Computed values

At the LDA level, Ce3Ga (Pm-3m) (at 1.5 GPa) shows a density of states N(E) averaged over approximately EF ± 0.2 eV of 2.932 states/eV per atom and a mean Fermi velocity ⟨vF⟩ of 1.541 10⁵ m/s.

According to r2SCAN+rVV10, GaAlNAs (R3m) has a density of states N(E) averaged over approximately EF ± 0.2 eV of 0.209 states/eV per atom.